Computed values

orthorhombic CaNi3PdGa6 in Amm2, no. 38 by r2SCAN meta-GGA → mass per unit volume 7.357 g cm⁻³, average nearest-neighbor distance 2.499 Å, a-axis length 3.918 Å, b 7.001 Å, c-axis lattice parameter 12.19 Å, mean Pd–neighbor distance (8 nearest neighbors) 2.603 Å
(10-10)-oriented hexagonal Y3PtPd2Sn3 surface in P-62m, no. 189, 12.9 Å film by DFT (PBEsol) → E_surf 1.43 J m⁻²
geikielite (magnesium metatitanate), Pd substituting for Ti (PdTi), 1 in 8 by rev-vdW-DF2 (remark: doubtful: it includes the strain energy of another functional's geometry) → substitution energy E_sub 8.91 eV
TaPtCuZn in F-43m, (110) surface, 13.0 Å film by AM05 → electronic DOS in a window of about ±0.2 eV centered on the Fermi energy 0.585 states/eV per atom